Calculated properties

PBEsol run on ZnY3C (#221) finished: resistivity times mean free path, ρλ (mean over directions) = 12.87 10⁻¹⁶ Ω m², Poisson's ratio (Hill average) = 0.275, longitudinal speed of sound in a polycrystal = 5.045 km/s, transverse speed of sound in a polycrystal = 2.810 km/s, elastic Debye temperature = 330.3 K
HSE06 run on Cs2LiAlCl6 (#225), under biaxial strain of +2.25% in the (111) plane finished: lowest optical phonon at the zone centre (negative if imaginary) = -102.2 cm⁻¹
HSE06 run on Ti2Sn2Te3SSe4 (#1), shear strain of +3.6% between the [010] and [001] directions finished: calculated smallest direct gap = 1.076 eV, energy relative to the unstrained cell = 1.280 meV/atom, shear stress = 0.337 GPa
PET-OMAD-S (machine-learned potential) run on CaLaAg2 (Fm-3m) finished: volume = 25.8 Å³ per atom